Calculations on an In atom (with a share of the trapped electrons; neighbours O at 2.07, 2.25, 2.27 and 2.30 Å; nearest metal In at 2.75 Å; 1.87 Å from the defect) at an O vacancy with one H 2.5 Å away (charge -1; as H on metal; the missing O was bonded to 3 In; the metals nearest to the vacant site are In at 1.6 Å, In at 1.9 Å, In at 2.2 Å, Ga at 3.2 Å and In at 3.5 Å) in a-In-Ga-O (cation ratio In:Ga = 1:1) with r2SCAN meta-GGA (remark: not checked against measurements; a learned potential made the glass; metals trap two of the electrons, and in HSE06 such forms are almost never as stable as charge +1; without the cell's charged background, about 0.2 eV higher per unit of positive charge; with the core hole its sign may differ) yield an initial-state indium 1s core-electron binding energy minus its mean value in the film without defects of 0.46 eV and an initial-state ΔBE(In 1s) vs. the same atom without the defect of 0.20 eV.
With LAK on r2SCAN geometries, we obtain for an O atom (bonded to 1 In, 1 Ga and 2 Zn; 3.32 Å from the defect) at an O vacancy holding one H (charge +1; as H on metal; the missing O was bonded to 4 Zn; nearest metals Zn at 1.9 Å, Zn at 1.9 Å, Zn at 1.9 Å, Zn at 2.2 Å and Ga at 3.4 Å) in amorphous In-Ga-Zn oxide (In:Ga:Zn = 5:1:6) (remark: such values missed their lab check; a learned potential made the glass) a ¹⁷O quadrupolar coupling constant C_Q of 2.20 MHz.
Calculations on V_In near the Al2O3/In-terminated InP(001) interface (InP side of interface 1 (upper cation-terminated (001) face, against Al2O3), 1.2 Å deep, coordinated by 2 O + 2 P) with r2SCAN meta-GGA (remark: one site in one model; the defect moves or rebonds away from this site; the same calculation in HSE06 missed its lab check) yield an effective correlation energy U (negative for negative-U behavior), charge state -1 of 0.65 eV.
Calculations on the complex formed by a Cl dopant on a C site and a Sc dopant on a Si site in 4H-silicon carbide (most stable configuration of each charge state) with r2SCAN meta-GGA (remark: not checked against measurements) yield a lowest principal value of the force dipole tensor at defect charge q = 0 (positive when it dilates the crystal) of 15.7 eV, an intermediate eigenvalue of the elastic dipole tensor in charge state 0 (positive for lattice expansion) of 35.6 eV and a largest principal value of the elastic dipole tensor in charge state 0 (positive for lattice expansion) of 39.0 eV.